Simulation summary

Compound; Space group; Case; Theory; Remark; Result
BiMn2SbO6; R3; Pt substituting for Mn (site 1 of 2), 1 in 6; PBE; -; energy of substitution 3.94 eV
Ge4SnSiN8; Pm; -; PBEsol; -; "volumetric mass density 5.115 g/cm^3; average nearest-neighbor distance 1.821 Å; lattice parameter a 8.118 Å; lattice parameter b 3.109 Å; lattice parameter c 8.147 Å; lattice parameter β (conventional cell) 119.9 deg"
Sn₂S₃Se; P3m1; vanadium-on-tin substitution (next to 3 S and 3 Se), 1 of 8 replaced; MACE-MPA-0+D3(BJ) (machine-learned potential); -; energy of substitution -0.52 eV
SiGe₅; I-4m2; (100) facet, 6.0-Å-thick slab passivated with hydrogen; HSE06@PBE; -; calculated VBM–CBM gap 2.12 eV
Pb₂HfTiO₆; Amm2; neutral lead monovacancy, simulation box of 30 atoms; PBEsol; -; "mean outward NN displacement Δr around the defect 0.284 Å; max. displacement of host atoms 0.355 Å"
2H-VS₂; P6₃/mmc; two-dimensional structure, N = 2 layers; PBE+D3(BJ); -; "average nearest-neighbor distance 2.349 Å; thickness d from the bottommost to the topmost atom 8.855 Å; average spacing between adjacent layers 5.861 Å"
Li₄PbSe₂I₂; P4/mmm; neutral lead monovacancy, 36-atom simulation cell, with respect to the elemental phases; PET-OMat-S (machine-learned potential); -; energy of formation 2.41 eV
CdZn₃O₄; P3m1; neutral zinc on the cadmium site (site 2 of 2), 48-atom simulation cell, with respect to the elemental phases; r²SCAN; -; energy of formation -1.20 eV
In2Ga2AlP5; R3m; (11-20) surface, 6.0 Å film; PBEsol; -; E_vac − E_CBM 4.93 eV
Al₂NP; P3m1; (11-20) facet, 7.0 Å slab; HSEsol; -; calculated VBM–CBM gap 2.34 eV
AuCr₂GaO₄; C2/m; rhodium-on-chromium substitution, -1% biaxial strain in the (001) plane (indexed on the ordered cell), 12.5% Rh doping; PBEsol; not the ground state; "DOS near EF (about ±0.4 eV) 0.243 states/eV per atom; spin polarization P close to the Fermi level 25.16 %; total spin moment ms of the cell 20.09 Bohr magnetons; highest spin moment of any atom 2.265 Bohr magnetons"
TaTiCo₆Al₄; Pmm2; -; PBE; -; Ta–neighbour distance averaged over the 8 closest atoms 2.547 Å
TiW₆; Fmmm; -; r²SCAN; -; DOS near EF (about ±0.4 eV) 0.562 states/eV per atom
Ta₂C; R-3m; (11-20) facet, 7.7 Å slab; r2SCAN+SOC; -; workfunction 3.84 eV
Al₂PSb; R3m; (11-20) facet, 16.6 Å slab; PET-MAD-S 1.6 (machine-learned potential); -; E_surf 0.60 J/m2
GeSi₃O₈; Cmmm; neutral silicon monovacancy (site 1 of 2), simulation box of 24 atoms; r²SCAN; -; "total spin moment ms of the cell 3.969 Bohr magnetons; highest spin moment of any atom 0.479 Bohr magnetons"